MoW3Se6Te2 in P3m1, (0001) biaxial strain, ε = +0.75% | GLLB-SC | computed electronic band gap: 0.96 eV
Si5C4Ge in Cm | PET-OMAD-S (machine-learned potential) | Voigt–Reuss–Hill shear modulus: 129.2 GPa | modulus of elasticity (Hill average): 310.4 GPa